First-principles data

formula	case	theory	remark	result
melt-quenched amorphous InGaZnO4 (quench rate 3 K/ps)	O atom (bonded to 2 In and 2 Ga; 3.39 Å from the defect) at an O vacancy (charge 0; the missing O was bonded to 1 In, 1 Ga and 2 Zn; nearest metals Ga at 1.5 Å, Zn at 1.5 Å, In at 2.2 Å, Zn at 2.5 Å and Zn at 3.6 Å)	HSE06 on r2SCAN geometries	such values missed their lab check; a learned potential made the glass	¹⁷O quadrupolar coupling constant C_Q -1.93 MHz
a-InGaZnO (In:Ga:Zn = 1:3:2)	O atom (bonded to 1 Ga and 2 Zn; 3.01 Å from the defect) at an O vacancy holding one H (charge -1; as H on metal; the missing O was bonded to 2 In and 1 Ga; nearest metals Ga at 1.8 Å, In at 1.8 Å, In at 2.0 Å, Ga at 3.2 Å and Ga at 3.2 Å)	LAK on r2SCAN geometries	such values missed their lab check; a learned potential made the glass; it may ionize in a larger cell; metals trap two of the electrons, and in HSE06 such forms are almost never as stable as charge +1	¹⁷O quadrupolar coupling constant C_Q 4.18 MHz
amorphous gallium-zinc oxide (2:1 Ga:Zn)	O atom (bonded to 2 Ga and 1 Zn; 3.17 Å from the defect) at an O vacancy holding one H (charge +1; as H on metal; the missing O was bonded to 3 Ga; nearest metals Ga at 1.9 Å, Ga at 2.4 Å, Ga at 2.6 Å, Ga at 3.0 Å and Zn at 3.3 Å)	LAK on r2SCAN geometries	such values missed their lab check; a learned potential made the glass; includes a lasting rearrangement of the glass	¹⁷O quadrupolar coupling constant C_Q 3.97 MHz
a-InGaZnO (In:Ga:Zn = 1:1:2)	O atom (bonded to 1 Ga and 3 Zn at 1.84 to 2.15 Å), pristine, quenched model 3	r2SCAN meta-GGA	such values missed their lab check; a learned potential made the glass	¹⁷O quadrupolar coupling constant C_Q -4.27 MHz; η (EFG) 0.54
amorphous indium-gallium oxide (1:1 In:Ga)	O atom (bonded to 2 In and 2 Ga at 1.89 to 2.26 Å), pristine, quenched model 4	r2SCAN with semicore states	such values missed their lab check; a learned potential made the glass	¹⁷O quadrupolar coupling constant C_Q 2.08 MHz
a-InGaZnO (In:Ga:Zn = 3:1:2)	O atom (bonded to 2 In and 2 Zn; 2.46 Å from the defect) (the higher in coupling of 2 such) at interstitial H (charge -1; as H on metal; nearest metals In at 1.8 Å, Zn at 1.8 Å, In at 2.8 Å, Zn at 2.8 Å and Zn at 3.0 Å)	r2SCAN meta-GGA	such values missed their lab check; a learned potential made the glass; usually not the lowest form at this charge; includes a lasting rearrangement of the glass	¹⁷O quadrupolar coupling constant C_Q 3.40 MHz; η (EFG) 0.53
a-InGaZnO (In:Ga:Zn = 4:1:1)	O atom (bonded to 1 In, 1 Ga and 1 Zn; 3.58 Å from the defect) at interstitial H (charge +1; as a hydroxyl; nearest metals In at 2.7 Å, In at 2.8 Å, In at 2.9 Å, In at 3.0 Å and In at 3.1 Å)	HSE06 on r2SCAN geometries	such values missed their lab check; a learned potential made the glass; includes a lasting rearrangement of the glass	¹⁷O quadrupolar coupling constant C_Q 4.41 MHz
a-InGaZnO (In:Ga:Zn = 1:3:6)	O atom (bonded to 2 In and 2 Zn; 3.68 Å from the defect) at an O vacancy holding one H (charge -1; as H on metal; the missing O was bonded to 1 In and 2 Zn; nearest metals Zn at 1.8 Å, In at 2.1 Å, Zn at 2.8 Å, Zn at 2.8 Å and Zn at 3.0 Å)	HSE06 on r2SCAN geometries	such values missed their lab check; a learned potential made the glass; it may ionize in a larger cell; metals trap two of the electrons, and in HSE06 such forms are almost never as stable as charge +1	¹⁷O quadrupolar coupling constant C_Q 2.57 MHz
am-In2O3	O atom (bonded to 3 In; to 4 In without the defect; 3.14 Å from the defect) at an O vacancy (charge +2; the missing O was bonded to 3 In; nearest metals In at 2.1 Å, In at 2.1 Å, In at 2.3 Å, In at 3.5 Å and In at 3.6 Å)	LAK on r2SCAN geometries	such values missed their lab check; a learned potential made the glass; includes a lasting rearrangement of the glass	¹⁷O quadrupolar coupling constant C_Q 3.12 MHz
amorphous In-Ga-Zn oxide (In:Ga:Zn = 2:1:2)	O atom (neighbours Zn at 1.93 Å (which has 4 O), Zn at 2.02 Å (4 O), Zn at 2.05 Å (4 O), In at 2.26 Å (5 O); 3.93 Å from the defect) at an O vacancy holding one H (charge -1; as H on metal; the missing O was bonded to 3 In and 1 Ga; nearest metals Ga at 1.6 Å, In at 2.2 Å, In at 2.4 Å, In at 2.5 Å and Ga at 3.4 Å)	r2SCAN meta-GGA	such values missed their lab check; a learned potential made the glass; the structure isn't a minimum in HSE06; it may ionize in a larger cell; metals trap two of the electrons, and in HSE06 such forms are almost never as stable as charge +1; the sign means little, as η is near 1	¹⁷O quadrupolar coupling constant C_Q -2.68 MHz; η (EFG) 0.82
a-InGaZnO (In:Ga:Zn = 1:1:4)	O atom (bonded to 1 In, 1 Ga and 2 Zn; 3.69 Å from the defect) at interstitial H (charge -1; as a hydroxyl; nearest metals Zn at 2.3 Å, In at 2.6 Å, Ga at 2.7 Å, In at 2.8 Å and Ga at 2.8 Å)	LAK on r2SCAN geometries	such values missed their lab check; a learned potential made the glass; it may ionize in a larger cell; metals trap two of the electrons, and in HSE06 such forms are almost never as stable as charge +1	¹⁷O quadrupolar coupling constant C_Q -1.71 MHz
a-InGaZnO (In:Ga:Zn = 3:1:1)	O atom (bonded to 1 In, 1 Ga and 1 Zn; to 1 In, 1 Ga and 2 Zn without the defect; 3.98 Å from the defect) at interstitial H (charge -1; as a hydroxyl; nearest metals Zn at 2.3 Å, Zn at 2.4 Å, Ga at 2.5 Å, Ga at 2.6 Å and In at 2.6 Å)	HSE06 on r2SCAN geometries	such values missed their lab check; a learned potential made the glass; it may ionize in a larger cell; metals trap two of the electrons, and in HSE06 such forms are almost never as stable as charge +1	¹⁷O quadrupolar coupling constant C_Q 3.84 MHz